Calculated properties

With HSE06@PBE, we obtain for BaFCl in P4/nmm (on the lattice of SrFCl) a computed smallest direct gap of 6.483 eV.
Experimentally, unstrained SrTiO3 (cubic perovskite, Pm-3m) has a smallest direct gap of 3.75 eV (Γ-Γ). With GW (G₀W₀@LDA), we obtain for SrTiO3 (strontium titanium trioxide) in Amm2 (+1.5% strain applied along the [001] axis) a computed smallest direct gap of 4.381 eV.
Measurements on GeO2 (rutile, P42/mnm) find a band gap of 4.6 eV. With r²SCAN, we obtain for alpha-PbO2-type GeO2 in Pbcn a computed smallest direct gap of 2.495 eV.
In the lab, unstrained SnO2 (P42/mnm) shows a band gap of 3.6 eV (bulk). With GW (G₀W₀@PBE), we obtain for rutile tin(IV) oxide (+1.5% strain applied along the [100] axis) a computed smallest direct gap of 2.477 eV.
With GW (G₀W₀@PBE), we obtain for BaPbTi2O6 in Pmm2 a computed smallest direct gap of 3.857 eV.
Calculations on KAu3S2 in C2/m with HSE06@PBE yield a computed smallest direct gap of 2.213 eV.
Calculations on ordered Si0.375Ge0.625 in P3m1 with PBE yield a computed smallest direct gap of 0.223 eV.
Calculations on Ga2AlB3P6 in Amm2 with PBE0@PBE yield a computed smallest direct gap of 2.173 eV.
Calculations on GeSi2O6 in C2 (+2% biaxial strain in the (001) plane) with PBE yield a computed smallest direct gap of 4.928 eV.
Experimentally, unstrained CuCl (sphalerite, F-43m) has a band gap of 3.4 eV (4.2 K, direct). With HSE06, we obtain for zincblende copper monochloride in F-43m (-2% strain applied along the [001] axis) a computed smallest direct gap of 2.425 eV.
With LDA, we obtain for B2TaNbO8 in I-4m2 (+1% uniaxial strain along [110]) a computed smallest direct gap of 3.080 eV.
Calculations on CaH2 (calcium dihydride) in Fm-3m with PBE (remark: doubtful: the gap is so narrow that the bands may be crossed or inverted) yield a computed smallest direct gap of 2.896 eV.